DFT results

| Compound | Symmetry | Case | Theory | Specific surface energy [J m⁻²] |
|---|---|---|---|---|
| NbWMo3 | I4mm | (100) surface, 7.9 Å film | GGA-PBEsol | 3.7 |
| Fe5Ni7(100) surface | C2/m, No. 12 | d_slab = 5.3 Å | r²SCAN | 2.5 |